Computed values

Crystal & Symmetry & System & Method & Work function [eV] \\
\hline
Ti$_{2}$GeSi$_{3}$ (100) & C2, No. 5 & t$_{film}$ = 8.4 Å & GGA-PBEsol & 4.27 \\